- free-standing porous h-BN monolayer (one six-atom ring missing, 6 edge atoms capped with one H each) interacting with a single CH₄ molecule, in its physisorption well on the way in: r2SCAN+rVV10 distance of its centre of mass from the sheet's mid-plane 2.75 Å, lateral distance of its centre of mass from the defect's centre 0.60 Å, Bader charge of the molecule 0.00 e, shortest distance from the molecule's H to the sheet's H 2.51 Å, shortest distance from the molecule's H to the sheet's B 3.11 Å, shortest distance from the molecule's C to the sheet's H 3.13 Å